DFT results

Q: What does r2SCAN + spin-orbit coupling give for CuAsO4 (space group C2/m, No. 12)?
A: The spin splitting ΔE_VB is 0.00 meV, the spin-splitting parameter α of the valence band is 0.00 eV Å, the SOC-induced conduction-band spin splitting is 0.00 meV and the CB spin-splitting coefficient α is 0.00 eV Å.

Task: estimate the DFT-r2SCAN result for Ga12RhLa2 (space group P4/nbm, No. 125).
Answer: zz component of the La electric-field-gradient tensor in its principal axis system 1.96 ×10²¹ V/m², La-site field-gradient asymmetry parameter 0.76, magnitude of the La quadrupole coupling constant 9.78 MHz, highest nuclear quadrupole resonance frequency of lanthanum 1.97 MHz, zz component of the Rh electric-field-gradient tensor in its principal axis system -1.14 ×10²¹ V/m² and Rh-site field-gradient asymmetry parameter 0.00